Crystal; Symmetry; Theory; Electron effective mass m* [m0]
C15H12CrN2O2S2; No. 2; r2SCAN+rVV10; 7.20
LiCuUS3; Cmcm; r²SCAN; 2.40